Calculated properties

Calculations on trigonal ScTaS2Te2 (space group P3m1) with DFT-PBE yield a density of states within about 0.2 eV of the Fermi energy of 0.662 states/eV per atom.

With mBJ, we obtain for rhombohedral Pb2BiTaO6 (space group R-3) (ε_[11-20] = +2%, uniaxial) a calculated smallest valence-to-conduction band gap at the same k-point of 2.754 eV.

Calculations on fluorite-type SiO2 (space group Fm-3m) with PET-OMat-S (machine-learned potential) yield an E − E(P3221) of 1257 meV atom⁻¹.

With PBEsol+U, we obtain for tetragonal CdMnO3 (space group I4/mcm) a largest on-site spin moment of 2.758 Bohr magnetons.